crystal; case; functional; remark; lattice thermal conductivity κ_L at 200 K [W/m-K]; lattice thermal conductivity κ_L at 400 K [W/m-K]; lattice thermal conductivity κ_L at 600 K [W/m-K]
3C-SiC; Fe-for-Si substitution, 1 × 10^20 defects per cm^3, each with charge +2 and 2 unpaired electrons, no phonon scattering by free carriers; PBEsol (partly with r2SCAN force constants) + T-matrix and Boltzmann transport; "the same calculation in r2SCAN missed its lab check on dopants that give free carriers; the defect's scattering is probably a little low; leaves out scattering by the defect's spin or reorientation; may not be converged in the phonon mesh; from a small supercell, whose images affect the defect strongly"; 378; 185; 128